Computed values

According to rev-vdW-DF2, gaseous Mg(C8H20N2)(hfac)2 (C8H20N2 has SMILES CCN(CC)CCN(C)C) (from the crystal with space group P21/c, Z = 4 per primitive cell, ordered model of the disordered structure) has a lowest harmonic wavenumber of 12 cm-1.